Calculated properties

We ran ωB97M-V without VV10//ωB97X-D3(BJ) on gaseous SiF(NMe2)3 (name: tris(dimethylamino)fluorosilane) and found that its μ is 1.90 D.
We ran ωB97M-V//ωB97X-D3(BJ) on gaseous TiCl2(NEt2)⁻ (triplet, anion of: dichloro(diethylamido)titanium) (remark: the singlet is spin-contaminated, so the true gap may differ much) and found that its ΔE$_{elec}$(singlet − triplet) is 0.23 eV.
When interstitial Mg in zinc-blende SiGe [F-43m] (an ordered alloy, in the lowest form on its migration path) is calculated with DFT-HSE06 (remark: not checked against measurements), the elastic dipole P at charge +2, Fermi level at the valence band maximum, with P$_{ij}$ = P δ$_{ij}$ (positive for expansion of the host) is 8.6 eV.
We ran r2SCAN+rVV10 on Mg-Si co-doped h-BN-like AlN (4.17% Mg, 4.17% Si of cation sites), constrained to be planar (fully relaxed, single Al$_{44}$Mg$_2$Si$_2$N$_{48}$ SQS) and found that its ECN of N is 4.7 and its mean bond length around N is 1.942 Å.
We ran one-shot HSE06 on r2SCAN+rVV10 orbitals and geometries on a vacuum-separated Hf$_{0.5}$Zr$_{0.5}$O$_2$ (100) slab containing 4 cation planes and constructed from the nonpolar orthorhombic structure (space group Pbcn) (pristine surface, alternating planes of hafnium and zirconium, indexed using lattice parameters 4.9, 5.7 and 5.2 Å) (remark: not checked against measurements; the k-mesh can miss a band edge) and found that its mean IE of the two faces is 8.32 eV, its mean electron affinity of the two faces is 2.74 eV and its theoretical electronic band gap (counting any surface states) is 5.58 eV.
We ran transition-state theory with Eckart tunneling on ωB97M-V//ωB97X-D3(BJ) on the gas-phase abstraction reaction of BBr$_3$ with SiCl$_3$ to give BBr$_2$ and SiBrCl$_3$ and found that its log₁₀ of the second-order rate constant (cm³ molecule⁻¹ s⁻¹) in the infinite-pressure limit at 100 °C is -22.0, its log₁₀ of the second-order rate constant (cm³ molecule⁻¹ s⁻¹) in the infinite-pressure limit at 200 °C is -20.6, its log₁₀ of the second-order rate constant (cm³ molecule⁻¹ s⁻¹) in the infinite-pressure limit at 300 °C is -19.6 and its log₁₀ of the second-order rate constant (cm³ molecule⁻¹ s⁻¹) in the infinite-pressure limit at 400 °C is -18.9.
When the transition state of the gas-phase protolysis Ti(CH3)Cl3 + HCl → TiCl4 + CH4 (singlet path) is calculated with ωB97X-D3(BJ), the magnitude of the imaginary vibrational frequency is 611 cm^-1 and the Σq_Hirshfeld (atoms of reactant 1) is -0.03 e.
We ran ωB97M-V//PBE0-D3(BJ) on the gas-phase reaction W(OEt)6 → WH(OEt)5 + MeCHO (remark: not checked against measurements) and found that its ΔH‡_298K for a single step is 222.1 kJ mol⁻¹, its single-step barrier height in Gibbs free energy at 298 K and 1 bar is 226 kJ mol⁻¹, its single-step barrier height in Gibbs free energy at 500 K and 1 bar is 228 kJ mol⁻¹ and its single-step barrier height in Gibbs free energy at 700 K and 1 bar is 229 kJ mol⁻¹.
We ran rev-vdW-DF2 on an adatom of W on free-standing monolayer WS2 (2H) under 2% biaxial compression (remark: the same atoms are lower as another defect; such values missed their lab check) and found that its (1+/0) defect level above the top of the valence band is 0.59 eV, its (1+/0) defect level below the bottom of the conduction band is 1.29 eV, its ε(+1/0) − E$_{vac}$ is -5.26 eV, its (0/1-) defect level above the top of the valence band is 1.63 eV, its (0/1-) defect level below the bottom of the conduction band is 0.24 eV and its ε(0/-1) − E$_{vac}$ is -4.21 eV.
We ran DFT-r2SCAN on NiAl [Pm-3m] (in shear on (110) along [001], other stresses relaxed) (remark: not checked against measurements; in r2SCAN an instability sets in before the peak) and found that its engineering shear strain γ at the ideal shear strength is 24.5 %.
We ran DFT-r2SCAN on Ir [No. 225] (uniaxial strain ⊥ (110), zero transverse strain) (remark: not checked against measurements; approximate; only a few wavevectors were tested) and found that its critical true stress σ$_c$ (phonon instability occurs first) is 39.9 GPa and its tensile engineering strain at first instability is 9.2 %.
We ran r2SCAN molecular dynamics on one impact of a neutral 25 eV Ar atom on initially bare Cu(111), after adding 9.1 Cl per nm² (incident along the normal, aimed at a point 0.1 Å from the middle of the widest gap between the top atoms, on a line that passes 0.09 Å from Cu 0.5 Å below the top and 1.39 Å from Cu 2.5 Å below the top, slab at 0 K, depths below the host's highest atom, negative above it) (remark: one trajectory, not a mean) and found that its E$_{kin}$,slab(t = 1.2 fs) is 0.00 eV, its E$_{kin}$,slab(t = 7.1 fs) is 0.00 eV, its E$_{kin}$,slab(t = 13 fs) is 0.00 eV, its E$_{kin}$,slab(t = 19 fs) is 0.01 eV, its E$_{kin}$,slab(t = 25.5 fs) is 1.21 eV and its E$_{kin}$,slab(t = 28.3 fs) is 6.92 eV.
We ran r2SCAN + transition-state theory with a kT/h prefactor on a regular Si-O bond near the interface of monoclinic HfO2(001) on amorphous SiO2 (0.6 Å into the amorphous SiO2 from interface 1, total charge 0, reaction: Si-O + H2O → Si-OH + H-O) (remark: one path at one site in one model; the bonds that change differ from those named; not checked against measurements) and found that its lg(k$_f$/s⁻¹), ZPE-corrected, at 125 °C is -3.6, its lg(k$_f$/s⁻¹), ZPE-corrected, at 400 °C is 3.4, its log10 k_−1 (k_−1 in s⁻¹, reverse step, ZPE-corrected) at 125 °C is -3.5 and its log10 k_−1 (k_−1 in s⁻¹, reverse step, ZPE-corrected) at 400 °C is 3.4.
We ran transition-state theory on CCSD(T)//PBE0-D3(BJ) on the gas-phase reaction Zr(NMe2)4 + H2O → Zr(NMe2)3(OH) + HNMe2 (remark: not checked against measurements; the reactants first form a complex; the barrier from the reactants' complex may be much higher) and found that its base-10 logarithm of the per-molecule reaction rate in s⁻¹ at 200 °C and p(co-reactant) = 100 Pa is 5.0, its base-10 logarithm of the per-molecule reaction rate in s⁻¹ at 300 °C and p(co-reactant) = 100 Pa is 4.5 and its base-10 logarithm of the per-molecule reaction rate in s⁻¹ at 400 °C and p(co-reactant) = 100 Pa is 4.2.
When dicarbonyl(methylcyclopentadienyl)(nitrosyl)molybdenum adsorbed on amorphous TiO$_2$ surface with an OH density of 4.1 nm⁻² (1.46 nm² supercell, gas pressure 10 Pa) is calculated with transition-state theory on ωB97M-V//r2SCAN+rVV10 (remark: not checked against measurements; one patch of a glass that a learned potential made), the log10 of the equilibrium site occupancy (fraction of sites) by the intact molecule at 250 °C, neglecting reactions is -4.1.
We ran HSE06 on r2SCAN geometries on an O atom (bonded to 2 In and 1 Zn; 2.95 Å from the defect) at an O vacancy holding two H (charge 0; as two H on metals; the missing O was bonded to 1 In, 1 Ga and 2 Zn; nearest metals Ga at 1.9 Å, Zn at 2.2 Å, In at 2.4 Å, Zn at 2.5 Å and Ga at 3.5 Å) in a-InGaZnO$_4$ obtained at a quenching rate of 3 K ps⁻¹ (remark: such values missed their lab check; a learned potential made the glass) and found that its C_Q(¹⁷O) is 5.86 MHz.